Q: What does r2SCAN (on a learned potential's structures, which DFT didn't relax again where its forces were small, with any size correction from that potential's own relaxations) give for Ba4PtO6 (R-3c)?
A: The migration barrier for interstitial Cu is 0.88 eV.

Task: estimate the r2SCAN (on a learned potential's structures, which DFT didn't relax again where its forces were small, with any size correction from that potential's own relaxations) result for La3WO6(BO3) (P63) (ion: Cu, by: interstitial, directions: 1).
Answer: migration barrier for interstitial Cu 0.98 eV

Task: estimate the r2SCAN (on a learned potential's structures, which DFT didn't relax again where its forces were small, with any size correction from that potential's own relaxations) result for DyPaO₄ (P4/mmm).
Answer: migration barrier for interstitial Cu 2.17 eV